Ag$_{2}$SeO$_{4}$ (space group Fddd, no. 70) | r2SCAN + spin-orbit coupling | spin-orbit-induced spin splitting in the valence band: 0.00 meV | k-linear spin-splitting coefficient of the valence band: 0.00 eV Å | spin splitting of the conduction band: 0.00 meV | spin-splitting strength α in the conduction band: 0.00 eV Å
Hf$_{2}$RhIrBi$_{2}$ (space group Pm, no. 6) | DFT (r2SCAN) | Hf 5d electron count per atom (filled states): 2.9 | centroid of the occupied Hf 5d PDOS (E$_{VBM}$ = 0): -2.40 eV | Rh 4d electron count per atom (filled states): 8.4 | centroid of the occupied Rh 4d PDOS (E$_{VBM}$ = 0): -2.82 eV | Ir 5d electron count per atom (filled states): 8.1 | centroid of the occupied Ir 5d PDOS (E$_{VBM}$ = 0): -2.97 eV
NiPt2Si4 (space group R-3m) | DFT (r2SCAN) | E$_{form}$: -0.47 eV/atom
Sc$_{2}$Ir$_{3}$Al (space group P6$_{3}$/mmc, no. 194) | DFT (r2SCAN) | average QTAIM charge of Sc: 1.62 e | average QTAIM charge of Ir: -1.76 e | average QTAIM charge of Al: 2.04 e